Task: estimate the r2SCAN result for Ga5PSb4 (Imm2) (on the lattice of In5PSb4).
Answer: calculated E_g 0.00 eV

Task: estimate the HSE06 result for RuGa2 (Fddd, #70) (under biaxial strain of +2.25% in the (001) plane).
Answer: calculated E_g 0.73 eV
In the lab, unstrained RuGa2 (Fddd) shows a band gap of 0.42 eV.